Computed values

a shorted capacitor of polar (Pca21) Hf0.5Zr0.5O2 (001) between Ti-ended TiN(111) electrodes, 8 cation planes thick, ordered alloy, rock-salt TiN strained to fit the film, abrupt single-domain model, polarization counted from cubic fluorite, with Ta in place of all the outermost cations and 1/2 O added for each outermost cation at its top interface, polarized away from the top interface by PBEsol on r²SCAN+rVV10 geometries (remark: not checked against measurements; the film became distorted at an interface) -> out-of-plane electric field in the film (negative if it opposes the polarization) -4.8 MV/cm
short-circuited TaC(110)/wurtzite AlN(0001)/TaC(110) capacitor, single-domain slab with 8 cation planes, TaC in the NaCl structure strained to fit it, atomically abrupt interfaces by LDA on r²SCAN+rVV10 geometries (remark: not checked against measurements; an electrode reconstructed) -> out-of-plane electric field in the film (negative if it opposes the polarization) -0.6 MV/cm
a shorted capacitor of polar (Pca21) Hf0.5Zr0.5O2 (001) between W(110) electrodes, 8 cation planes thick, ordered alloy, bcc W strained to fit the film, single domain, polarization counted from cubic fluorite, with Ga in place of all the outermost cations and 1/2 O removed for each outermost cation at its top interface, polarized toward the top interface by RPBE on r²SCAN+rVV10 geometries (remark: not checked against measurements; an interface reacted) -> out-of-plane electric field in the film (negative if it opposes the polarization) 1.9 MV/cm
a shorted capacitor of wurtzite Al0.75Y0.25N (0001) between C-ended TaC(111) electrodes, 8 cation planes thick, ordered alloy with zigzag chains of the rarer cation, rock-salt TaC strained to fit the film, abrupt single-domain model by RPBE on r²SCAN+rVV10 geometries (remark: not checked against measurements; the electrode is strained by up to 6.2%) -> out-of-plane electric field in the film (negative if it opposes the polarization) 4.7 MV/cm
short-circuited TiN(111)/HfO2(001)/TiN(111) capacitor with a polar Pca2_1 film and Ti-terminated electrodes, 8 cation planes thick, rock-salt TiN strained to fit the film, abrupt single-domain model, polarization counted from cubic fluorite, with 1/2 F added for each outermost cation at its top interface, polarized away from the top interface by LDA on r²SCAN+rVV10 geometries (remark: not checked against measurements) -> out-of-plane electric field in the film (negative if it opposes the polarization) -0.2 MV/cm
ferroelectric t-PbTiO3(001) (space group P4mm) between O-terminated IrO2(110) electrodes in short circuit, 11 cation planes thick, ending in TiO2, rutile IrO2 strained to fit the film, abrupt single-domain model by r²SCAN+rVV10 (remark: not checked against measurements; an electrode reconstructed; a band edge is near the Fermi level in r2SCAN+rVV10, so carriers may spill into the film) -> out-of-plane electric field in the film (negative if it opposes the polarization) -2.1 MV/cm
W/o-HfO2/W stack in short circuit ((001)-oriented Pca2_1 film, (110)-oriented metal), 8 cation planes thick, bcc W strained to fit the film, abrupt single-domain model, polarization counted from cubic fluorite, with 1/2 O added for each outermost cation at its top interface, polarized toward the top interface by RPBE on r²SCAN+rVV10 geometries (remark: not checked against measurements) -> out-of-plane electric field in the film (negative if it opposes the polarization) 1.7 MV/cm
a shorted capacitor of wurtzite Al0.86Sc0.14N (0001) between Al(111) electrodes, 8 cation planes thick, ordered alloy with zigzag chains of the rarer cation, fcc Al strained to fit the film, abrupt single-domain model by TASK on r²SCAN+rVV10 geometries (remark: not checked against measurements; an electrode reconstructed) -> out-of-plane electric field in the film (negative if it opposes the polarization) 1.7 MV/cm
a shorted capacitor of polar (Pca21) HfO2 (001) between Hf-ended HfN(111) electrodes, 8 cation planes thick, rock-salt HfN strained to fit the film, abrupt single-domain model, polarization counted from cubic fluorite by TASK on r²SCAN+rVV10 geometries (remark: not checked against measurements; the electrode is strained by up to 5.8%) -> out-of-plane electric field in the film (negative if it opposes the polarization) 4.2 MV/cm
a shorted capacitor of tetragonal (P4mm) BaTiO3 (001) between Pt(001) electrodes, 17 cation planes thick, ending in TiO2, fcc Pt strained to fit the film, abrupt single-domain model, with Hf in place of all the outermost cations at its top interface, polarized toward the top interface, reached by spontaneous reversal from the opposite polarity by TASK on r²SCAN+rVV10 geometries (remark: not checked against measurements) -> out-of-plane electric field in the film (negative if it opposes the polarization) 0.7 MV/cm
Ru/o-Hf0.5Zr0.5O2/Ru stack in short circuit ((111)-oriented Pca2_1 film, (0001)-oriented metal), thickness 6 cation planes, ordered alloy, hcp Ru electrodes strained onto the film, abrupt single-domain, P with respect to cubic fluorite, top interface with its first electrode layer replaced by Mo, P directed toward the top by TASK on r²SCAN+rVV10 geometries (remark: not checked against measurements) -> out-of-plane electric field in the film (negative if it opposes the polarization) -3.7 MV/cm
metal-ferroelectric-metal stack of (001)-oriented Pca2_1 Hf0.5Zr0.5O2 and Si-terminated CoSi2(001) at zero bias, 8 cation planes thick, ordered alloy, fluorite-type CoSi2 strained to fit the film, abrupt single-domain model, polarization counted from cubic fluorite, with 1/2 H added for each outermost cation at its top interface, polarized toward the top interface by TASK on r²SCAN+rVV10 geometries (remark: not checked against measurements; the electrode is strained by up to 5.1%) -> out-of-plane electric field in the film (negative if it opposes the polarization) -3.1 MV/cm
wurtzite AlN(0001) capacitor with Ru(0001) electrodes under short-circuit boundary conditions, 8 cation planes thick, hcp Ru strained to fit the film, abrupt single-domain model, with 1/3 N removed for each outermost cation at its top interface, polarized away from the top interface by RPBE on r²SCAN+rVV10 geometries (remark: not checked against measurements) -> out-of-plane electric field in the film (negative if it opposes the polarization) 4.3 MV/cm
a shorted capacitor of wurtzite Al0.67Sc0.33N (0001) between Mo(110) electrodes, 8 cation planes thick, ordered alloy with zigzag chains of the rarer cation, bcc Mo strained to fit the film, abrupt single-domain model, with Pt in place of the metal of the electrode's first plane at its top interface, polarized away from the top interface by TASK on r²SCAN+rVV10 geometries (remark: not checked against measurements; an electrode reconstructed) -> out-of-plane electric field in the film (negative if it opposes the polarization) -4.0 MV/cm
a shorted capacitor of polar (Pca21) Hf0.5Zr0.5O2 (001) between RuAl(110) electrodes, 8 cation planes thick, ordered alloy, CsCl-type RuAl strained to fit the film, abrupt single-domain model, polarization counted from cubic fluorite, with 1/2 F added for each outermost cation at its top interface, polarized away from the top interface by LDA on r²SCAN+rVV10 geometries (remark: not checked against measurements) -> out-of-plane electric field in the film (negative if it opposes the polarization) 0.9 MV/cm
shorted capacitor of tetragonal (P4mm) BaTiO3 (001) on SrO-ended SrRuO3(001) and under Ir(001), 17 cation planes with TiO2 terminal layers, cubic perovskite SrRuO3 plus fcc Ir taking the film's in-plane lattice constant, abrupt single-domain, negative polarization bound charge at the top interface by r²SCAN+rVV10 (remark: not checked against measurements; sensitive to spin; a band edge is near the Fermi level in r2SCAN+rVV10, so carriers may spill into the film) -> out-of-plane electric field in the film (negative if it opposes the polarization) -0.8 MV/cm